Simulation summary

| formula | symmetry | functional | result |
|---|---|---|---|
| orthorhombic Al2Cs2O10Si3 | Fdd2, orthorhombic | r2SCAN | density 3.35 g/cm³; energy above competing phases 12 meV/atom; cohesive energy 6.04 eV/atom |
| orthorhombic CaLuPt | Cmcm, orthorhombic | r²SCAN+rVV10 | density 8.26 g/cm³; energy above competing phases 85 meV/atom; cohesive energy 5.15 eV/atom; states at Fermi level 0.65 per eV per atom |
| tetragonal Mo5Sn | P4/nmm, tetragonal | r2SCAN | density 9.59 g/cm³; energy above competing phases 98 meV/atom; cohesive energy 5.14 eV/atom; states at Fermi level 0.63 per eV per atom |
| tetragonal Ca2Li2O10Ta3 | I4/mmm, tetragonal | r2SCAN | density 6.48 g/cm³; energy above competing phases 53 meV/atom; cohesive energy 6.54 eV/atom; states at Fermi level 0.15 per eV per atom |
| cubic LiSe | Fm-3m, cubic | PBE | density 3.89 g/cm³; energy above competing phases 357 meV/atom; cohesive energy 2.71 eV/atom; states at Fermi level 0.87 per eV per atom |
| Sr3Sb2O3 | P63 | r2SCAN | density 4.81 g/cm³; energy above competing phases 145 meV/atom; cohesive energy 4.46 eV/atom |
| EuRu2C2 | Fddd | r2SCAN | density 9.10 g/cm³; energy above competing phases -2 meV/atom; cohesive energy 6.14 eV/atom; states at Fermi level 0.36 per eV per atom |
| rhombohedral Hf2In2N3Nb2 | R-3m, rhombohedral | r2SCAN | density 10.10 g/cm³; energy above competing phases 53 meV/atom; cohesive energy 6.12 eV/atom; states at Fermi level 0.27 per eV per atom |